DFT results

Task: estimate the GGA-PBEsol result for a sheet of HfZrSnSe6 (R3) (2 layers).
Answer: EA 5.71 eV

Q: What does HSE give for the (11-20) surface of K3Na3Bi2 (P3m1) (11.3 Å film)?
A: The EA is 2.64 eV.

Q: What does HSE give for the SrPdF6(11-20) surface (R-3m, no. 166) (film thickness 14.5 Å)?
A: The EA is 6.08 eV.

Task: estimate the GGA-PBEsol result for the InAl3P3As(0 1 0) surface (Cm, no. 8) (film thickness 6.0 Å).
Answer: EA 5.06 eV

Q: What does GGA-PBEsol give for the Cd4HgS2Se3(11-20) surface (R3m, no. 160) (film thickness 6.4 Å)?
A: The EA is 4.26 eV.

Task: estimate the EV93 result for the CdHgTe2(1 1 0) surface (I-42d, no. 122) (film thickness 13.8 Å).
Answer: EA 3.79 eV

Task: estimate the r2SCAN+SOC result for the (11-20) surface of InAl2PSb2 (P3m1) (6.4 Å film).
Answer: EA 4.72 eV

Task: estimate the r²SCAN result for the BaOsFeO6(11-20) surface (P312, no. 149) (film thickness 7.6 Å).
Answer: EA 5.24 eV

Task: estimate the HSE result for the (100) surface of Ca2ZrO4 (Pbam) (14.2 Å film).
Answer: EA 2.90 eV

Q: What does HSE give for the RbAuBr4(0 0 1) surface (P2_1/c, no. 14) (film thickness 4.4 Å)?
A: The EA is 4.70 eV.

Task: estimate the HISS result for the (10-11) surface of geikielite (MgTiO3) (R-3, no. 148) (film thickness 4.2 Å).
Answer: EA 1.07 eV

Task: estimate the SCAN result for the SbAlTe3(0 1 0) surface (P2_1/m, no. 11) (film thickness 8.1 Å).
Answer: EA 4.14 eV

Task: estimate the r²SCAN result for the K5H3F2(0 1 0) surface (C2/m, no. 12) (film thickness 7.7 Å).
Answer: EA 0.47 eV

Q: What does GGA-PBEsol give for the CsZnI3(1 1 0) surface (C2/m, no. 12) (film thickness 8.2 Å)?
A: The EA is 2.43 eV.

Q: What does LAK give for the (010) surface of Mg2BN2Br (C2/c) (9.9 Å film)?
A: The EA is 2.69 eV.

Q: What does rev-vdW-DF2 give for an isolated sheet of Hf3Ti2S2Se8 (C2/m, no. 12) (2 layers thick)?
A: The EA is 5.58 eV.

Task: estimate the GGA-PBEsol result for the CuPdBiSe3(0 1 0) surface (P2_12_12_1, no. 19) (film thickness 4.0 Å).
Answer: EA 4.81 eV

Q: What does DFT-LDA give for an isolated sheet of TiS2I2?
A: The EA is 5.29 eV.

Q: What does optB88-vdW give for the NaSrAs(1 1 0) surface (F-43m, no. 216) (film thickness 7.6 Å)?
A: The EA is 3.19 eV.

Q: What does N12 give for the NiGeO3(0001) surface (R-3, no. 148) (film thickness 9.1 Å)?
A: The EA is 4.51 eV.

Q: What does AM05 give for the Tl5Br4I(1 0 0) surface (C2/m, no. 12) (film thickness 20.3 Å)?
A: The EA is 2.83 eV.

Q: What does r2SCAN+rVV10 give for the (010) surface of BaO6Br2 (C2/c) (8.1 Å film)?
A: The EA is 3.17 eV.

Task: estimate the r2SCAN+D3(BJ) result for an isolated sheet of Tl2O2ClBr (Pmm2, no. 25) (1 ML) (remark: doubtful).
Answer: EA 6.40 eV

Q: What does HSE give for the Sr2Mn2SnO8(1 1 0) surface (C2/m, no. 12) (film thickness 10.4 Å)?
A: The EA is 3.07 eV.